Calculated properties

r2SCAN on r2SCAN+rVV10 geometries run on uncovered (110) face of tantalum, adsorbed product of the step GaMe3 → GaMe2* + Me*, surface coverage 0.81 nm⁻² (remark: the product may have lower forms) finished: Φ (with adsorbate) = 4.25 eV
r2SCAN on r2SCAN+rVV10 geometries run on Pt(111) with a quarter monolayer of O adsorbed at fcc hollows in a (2×2) pattern, reacted SiMe3Cl (split into C3H9Si (on O) and Cl (on Pt)), surface coverage 0.94 nm⁻² (remark: other products may be lower) finished: Φ (with adsorbate) = 5.32 eV
r2SCAN on r2SCAN+rVV10 geometries run on (111)-oriented CoSi2 with a bare surface ending in the atomic planes Si, Co, Si, intact adsorbed Al(NMe2)3, surface coverage 0.91 nm⁻² finished: Φ (with adsorbate) = 3.89 eV
r2SCAN on r2SCAN+rVV10 geometries run on Ir(111) with a quarter monolayer of O adsorbed at fcc hollows in a (2×2) pattern, intact adsorbed BMe3, surface coverage 0.98 nm⁻² finished: Φ (with adsorbate) = 5.96 eV
r2SCAN on r2SCAN+rVV10 geometries run on bare W(110), adsorbed product of the step H2O → OH* + H* (H2O dissociates at a bond to H), coverage 0.88 per nm² (remark: the product may have lower forms) finished: Φ (with adsorbate) = 4.41 eV
r2SCAN on r2SCAN+rVV10 geometries run on O(2×2)/Ru(0001) surface with hcp-site O at 1/4 ML coverage, reacted dicobalt hexacarbonyl tert-butylacetylene (split into C12H9Co2O6 (on O and Ru) and H (on Ru)), surface coverage 0.57 nm⁻² (remark: other products may be lower) finished: Φ (with adsorbate) = 5.28 eV
r2SCAN on r2SCAN+rVV10 geometries run on pristine NiAl(110), adsorbed MgCp2 (with a ligand detached from its metal), surface coverage 1.08 nm⁻² (remark: partly dissociated, with a bond stretched by over 18%) finished: Φ (with adsorbate) = 4.29 eV